Calculated properties

HSE06 on r2SCAN geometries gives an O atom (bonded to 1 In and 2 Ga; to 2 In and 2 Ga without the defect; 2.34 Å from the defect) at interstitial H (charge +1; as a hydroxyl; nearest metals Ga at 2.4 Å, Ga at 2.5 Å, Ga at 2.9 Å, In at 3.0 Å and Ga at 3.1 Å) in amorphous In-Ga oxide (In:Ga = 1:5) (remark: such values missed their lab check; a learned potential made the glass; includes a lasting rearrangement of the glass) a C_Q(¹⁷O) of 4.40 MHz.

HSE06 on r2SCAN geometries gives an O atom (bonded to 1 In and 2 Ga; 3.56 Å from the defect) at an O vacancy holding one H (charge -1; as H on metal; the missing O was bonded to 1 In and 2 Ga; nearest metals Ga at 1.6 Å, In at 1.7 Å, Ga at 2.1 Å, Ga at 3.2 Å and Ga at 3.8 Å) in amorphous In-Ga oxide (In:Ga = 1:2) (remark: such values missed their lab check; a learned potential made the glass; metals trap two of the electrons, and in HSE06 such forms are almost never as stable as charge +1) a C_Q(¹⁷O) of 5.22 MHz.

DFT-r2SCAN gives an O atom (bonded to 1 In, 2 Ga and 1 Zn; 3.01 Å from the defect) at an O vacancy (charge 0; the missing O was bonded to 2 In and 1 Ga; nearest metals Ga at 1.5 Å, In at 1.7 Å, In at 2.5 Å, Ga at 2.8 Å and Zn at 3.1 Å) in a-InGaZnO (In:Ga:Zn = 2:3:1) (remark: such values missed their lab check; a learned potential made the glass) a C_Q(¹⁷O) of -2.56 MHz and a ηQ of 0.80.

DFT-r2SCAN gives an O atom (bonded to 2 In and 1 Zn; 2.89 Å from the defect) at an O vacancy holding one H (charge -1; as H on metal; the missing O was bonded to 3 In; nearest metals In at 1.8 Å, In at 2.1 Å, In at 2.4 Å, In at 3.4 Å and In at 3.6 Å) in amorphous oxide of In and Zn in the atomic ratio 5:1 (remark: such values missed their lab check; a learned potential made the glass; it may ionize in a larger cell; metals trap two of the electrons, and in HSE06 such forms are almost never as stable as charge +1) a C_Q(¹⁷O) of 4.80 MHz and a ηQ of 0.28.

LAK on r2SCAN geometries gives an O atom (bonded to 1 In, 1 Ga and 2 Zn; 2.86 Å from the defect) at an O vacancy holding one H (charge -1; as H on metal; the missing O was bonded to 2 In, 1 Ga and 1 Zn; nearest metals In at 2.0 Å, In at 2.2 Å, Zn at 2.5 Å, Ga at 3.0 Å and Zn at 3.1 Å) in amorphous In-Ga-Zn oxide (In:Ga:Zn = 2:1:3) (remark: such values missed their lab check; a learned potential made the glass; metals trap two of the electrons, and in HSE06 such forms are almost never as stable as charge +1) a C_Q(¹⁷O) of 3.22 MHz.

HSE06 on r2SCAN geometries predicts that an O atom (bonded to 1 Ga and 2 Zn at 1.78 to 1.95 Å) in amorphous oxide of Ga and Zn in the atomic ratio 1:1 (defect-free, quenched sample 4) (remark: such values missed their lab check; a learned potential made the glass) has a C_Q(¹⁷O) of 5.31 MHz.

HSE06 on r2SCAN geometries predicts that an O atom (bonded to 1 In and 2 Ga; 2.81 Å from the defect) at an O vacancy holding two H (charge +2; as one H on metal and a hydroxyl; the missing O was bonded to 2 In and 2 Zn; nearest metals In at 2.1 Å, In at 2.1 Å, Zn at 2.2 Å, Zn at 2.5 Å and Ga at 3.4 Å) in melt-quenched amorphous InGaZnO4 (quench rate 3 K/ps) (remark: such values missed their lab check; a learned potential made the glass) has a C_Q(¹⁷O) of 5.78 MHz.

HSE06 on r2SCAN geometries predicts that an O atom (bonded to 3 In and 1 Zn; 3.72 Å from the defect) at an O vacancy (charge 0; the missing O was bonded to 2 In and 1 Ga; nearest metals In at 1.5 Å, In at 1.8 Å, Ga at 2.2 Å, In at 3.6 Å and Ga at 3.7 Å) in a-InGaZnO (In:Ga:Zn = 3:2:1) (remark: such values missed their lab check; a learned potential made the glass; the structure isn't a minimum in HSE06) has a C_Q(¹⁷O) of 3.66 MHz.

DFT-r2SCAN gives an O atom (bonded to 1 In, 1 Ga and 2 Zn; to 1 In, 1 Ga and 1 Zn without the defect; 3.98 Å from the defect) at interstitial H (charge +1; as a hydroxyl; nearest metals Ga at 2.5 Å, Ga at 2.5 Å, Zn at 2.9 Å, In at 3.0 Å and In at 3.9 Å) in a-InGaZnO (In:Ga:Zn = 1:2:1) (remark: such values missed their lab check; a learned potential made the glass) a C_Q(¹⁷O) of -2.06 MHz and a ηQ of 0.63.

LAK on r2SCAN geometries gives an O atom (bonded to 4 Zn; 2.92 Å from the defect) at an O vacancy holding two H (charge +2; as one H on metal and a hydroxyl; the missing O was bonded to 2 Ga and 1 Zn; nearest metals Ga at 1.8 Å, Ga at 1.9 Å, Zn at 2.6 Å, Zn at 3.2 Å and Ga at 3.4 Å) in a-InGaZnO (In:Ga:Zn = 1:3:6) (remark: such values missed their lab check; a learned potential made the glass; the sign means little, as η is near 1) a C_Q(¹⁷O) of 2.17 MHz.

LAK on r2SCAN geometries gives an O atom (bonded to 2 In, 1 Ga and 1 Zn; 3.15 Å from the defect) at interstitial H (charge -1; as H on metal; nearest metals Zn at 1.7 Å, In at 1.8 Å, Ga at 2.8 Å, In at 3.3 Å and In at 3.4 Å) in a-InGaZnO (In:Ga:Zn = 4:1:1) (remark: such values missed their lab check; a learned potential made the glass; usually not the lowest form at this charge) a C_Q(¹⁷O) of -1.47 MHz.

DFT-r2SCAN predicts that an O atom (bonded to 4 Ga; 3.75 Å from the defect) at an O vacancy holding two H (charge +2; as one H on metal and a hydroxyl; the missing O was bonded to 3 Ga; nearest metals Ga at 1.7 Å, Ga at 2.1 Å, Ga at 2.9 Å, Ga at 3.3 Å and Ga at 3.4 Å) in amorphous form of Ga2O3 (remark: such values missed their lab check; a learned potential made the glass; the sign means little, as η is near 1) has a C_Q(¹⁷O) of -2.58 MHz and a ηQ of 0.98.

DFT-r2SCAN predicts that an O atom (bonded to 3 In and 1 Zn at 1.93 to 2.23 Å) in amorphous In-Zn oxide (In:Zn = 2:1) (defect-free, quenched sample 6) (remark: such values missed their lab check; a learned potential made the glass) has a C_Q(¹⁷O) of 1.90 MHz and a ηQ of 0.84.

DFT-r2SCAN predicts that an O atom (bonded to 1 In and 2 Ga; 3.80 Å from the defect) at interstitial H (charge +1; as a hydroxyl; nearest metals Ga at 2.4 Å, Ga at 2.6 Å, In at 2.6 Å, Zn at 2.8 Å and In at 3.3 Å) in amorphous In-Ga-Zn oxide (In:Ga:Zn = 1:4:1) (remark: such values missed their lab check; a learned potential made the glass; includes a lasting rearrangement of the glass) has a C_Q(¹⁷O) of 4.87 MHz and a ηQ of 0.22.

HSE06 on r2SCAN geometries predicts that an O atom (bonded to 1 In, 1 Ga and 1 Zn at 1.82 to 2.10 Å) in a-InGaZnO (In:Ga:Zn = 5:1:6) (defect-free, quenched sample 6) (remark: such values missed their lab check; a learned potential made the glass) has a C_Q(¹⁷O) of 5.49 MHz.

HSE06 on r2SCAN geometries gives an O atom (bonded to 4 Zn; 3.92 Å from the defect) at interstitial H (charge -1; as a hydroxyl; nearest metals Zn at 2.4 Å, Zn at 2.7 Å, Zn at 2.7 Å, In at 2.8 Å and In at 2.9 Å) in amorphous oxide of In and Zn in the atomic ratio 1:3 (remark: such values missed their lab check; a learned potential made the glass; it may ionize in a larger cell; metals trap two of the electrons, and in HSE06 such forms are almost never as stable as charge +1; includes a lasting rearrangement of the glass) a C_Q(¹⁷O) of 1.68 MHz.